Computed values

Dy-doped, O-deficient anatase TiO<sub>2</sub> (2 Dy_Ti + 1 V_O in 16 f.u.), most stable of the configurations tested, unstressed | PBEsol (remark: the same calculation in r2SCAN+rVV10 missed its lab check; the rutile cell is partly reconstructed; the rutile cell can't hold a distortion that may lower it; the anatase cell is probably only metastable; these methods wrongly put other TiO2 phases below rutile) | relative phase energy E − E(rutile): -47.2 meV per formula unit
reaction ZrCl<sub>2</sub>(NH<sub>2</sub>)(g) + e⁻ → ZrCl(NH<sub>2</sub>)⁺(g) + Cl⁻(g) + e⁻ | ωB97M-V//ωB97X-D3(BJ) (remark: not checked against measurements) | reaction threshold energy from thermochemistry at 0 K: 8.37 eV
surface of amorphous HfO<sub>2</sub>, initially clean, with HF adsorbed at an areal density of 2.5 nm⁻², simulation cell with a 1.20 nm² cross-section parallel to the surface | r2SCAN+rVV10 (remark: a rebuilt layer, which a real surface needn't reach; one patch of a glass that a learned potential made) | broken back-bond count per simulation cell: 4
Li<sub>2</sub>AgPb (F-43m, No. 216), r²SCAN geometry | PBEsol + Boltzmann transport with a constant mean free path (remark: the same calculation in r2SCAN missed its lab check) | ordinary Hall effect (OHE) coefficient at 295 K (weak field, negative for electrons): 2.34 ×10⁻¹⁰ m³/C
pair of neutral Al and Zn atoms in vacuum, lowest potential curve found, separated-atom asymptote set to zero | scalar-relativistic PBE0 (remark: not checked against measurements) | two-body interaction energy at 1.8 Å separation: 2.749 eV | two-body interaction energy at 2 Å separation: 0.951 eV | two-body interaction energy at 2.2 Å separation: 0.089 eV | two-body interaction energy at 2.4 Å separation: -0.278 eV
acid dissociation [Al(C<sub>2</sub>O<sub>4</sub>)(H<sub>2</sub>O)<sub>4</sub>]⁺ ⇌ [Al(C<sub>2</sub>O<sub>4</sub>)(OH)(H<sub>2</sub>O)<sub>3</sub>] + H⁺ in water, ligand, in any protonation state: oxalate | r2SCAN-D4/SMD//B3LYP-D4 with 12 explicit outer waters (remark: the same calculation in ωB97M-V/SMD missed its lab check; the method's mean absolute error on like measurements is 2.6 log units) | pK_a at 25 °C: 6.9
the second intermediate in the aqueous cleavage of the Si-N bond of Si(NH2)F2-NHSiH3 (a cluster model of silicon nitride) by HF with H3O⁺, 3 further explicit waters, etchant at 1 mol/L, its parts already together, associative path; at this point: adduct | B3LYP-D4/C-PCM | Si–N distance to the leaving group: 1.733 Å | new Si–O bond length: 1.680 Å | ∠(new ligand–central atom–leaving group): 123 °
amorphous InGaO_x (In/Ga = 3/1), O atom (bonded to 3 In; 3.05 Å from the defect) at interstitial H (charge -1; as H on metal; nearest metals Ga at 1.7 Å, In at 1.7 Å, Ga at 2.6 Å, In at 2.9 Å and In at 3.4 Å) | LAK on r2SCAN geometries (remark: such values missed their lab check; a learned potential made the glass; usually not the lowest form at this charge; includes a lasting rearrangement of the glass) | NQCC C_Q for ¹⁷O: 4.69 MHz
tetragonal perovskite barium titanate, point defect N<sub>i</sub>, μ<sub>i</sub> = μ<sub>i</sub>(pure element) for every species | r2SCAN with HSE06 band edges (remark: the perfect host is probably unstable at 0 K; a lower state may be missing; not checked against measurements) | formation energy with the Fermi level at midgap: 4.31 eV | stable charge state q at midgap E<sub>F</sub>: 2 e
diamond cubic Si (Fd-3m), Sb on Si's site next to interstitial C, charge 0, spin 1/2, about Cs symmetry, nucleus: Si with 3 Si at 2.35 to 2.37 Å and 1 Sb at 2.66 Å, 5.86 Å from the atom with the most spin | PBEsol on HSE06 geometries | net unpaired spin inside the atomic Voronoi polyhedron: 0.080 electrons
the gas-phase ion-pair formation e⁻ + W(CO)2(NH3) → W(CO)(NH3)⁻ + CO⁺ + e⁻ | CCSD(T)//ωB97X-D3(BJ) (remark: not checked against measurements) | reaction threshold energy from thermochemistry at 0 K: 15.39 eV
non-crystalline Al<sub>2</sub>O<sub>3</sub> with 7.2 surface OH groups per square nanometer, Mo(CO)6 adsorbed on a full inhibitor layer of trichloro(propyl)silane (bound by Si(nPr)Cl3 + H* → SiC3H7Cl2* + HCl; 2.7 per nm²), less one molecule per cell,, cell footprint 1.11 nm² | HSE06-D3(BJ)//r2SCAN+rVV10 (remark: not checked against measurements; one patch of a glass that a learned potential made; the slab has a lower form) | energy of molecular adsorption, with negative values meaning bound: -0.92 eV